[optB88-vdW//rev-vdW-DF2] H abstraction from adsorbed SiH2OC(CH3)(CHC(CH3)(O)), giving SiHOC(CH3)(CHC(CH3)(O))* + H*, on Si-terminated NiSi2(111) (remark: not checked against measurements): reaction energy at infinite separation of the adsorbed species = -0.09 eV
[HSE06-D3(BJ)//r²SCAN+rVV10 with a ωB97M-V cluster correction] F-terminated Si(100)-(2×1), one F per dimer atom, etch step (*Ge)SiF3 → *GeF + SiF2(g) (SiF2 leaving; once the site has reacted with 2 F2; Ge in place of three of the site's Si neighbours), 1.18 nm² cell (remark: r2SCAN+rVV10 missed its lab check on desorption): reaction energy to the separated products = 3.18 eV, desorption energy of the volatile product = 0.57 eV
[optB88-vdW//rev-vdW-DF2] the reaction MoO2(acac)2* + H* → MoO2(acac)* + Hacac* on Mo(110), Hacac: acetylacetone (enol), acac: acetylacetonate (remark: this method puts whole depositions too far uphill): reaction energy at infinite separation of the adsorbed species = 0.03 eV
[optB88-vdW//rev-vdW-DF2] dissociation of adsorbed NH2 into adsorbed NH and H on Ir(111) (remark: not checked against measurements): reaction energy at infinite separation of the adsorbed species = -0.19 eV